Simulation summary

CdIn4P4Se [R3m] / the Wannier-Mott model (on r2SCAN's masses and permittivity) (remark: by the Wannier-Mott model) / theoretical binding energy of the exciton that the optical gap counts: 0.01 eV